optB88-vdW//r2SCAN+rVV10 predicts that an inhibitor layer of aniline (bound by aniline + OH* → C6H6N* + H2O) on hydroxylated (-111) surface of monoclinic HfO2 with terminal and bridging OH coverages of 2.3 and 2.3 nm⁻², respectively (cell footprint 1.31 nm²) (remark: r2SCAN+rVV10 missed its lab check on layers' densities and losses) has a reaction energy per added molecule (from 0 to 0.8 per nm²) of 0.12 eV.